DFT results

* Mg4ZnNi3O8 (P-6m2): SevenNet-0 (machine-learned potential) compression modulus 118 GPa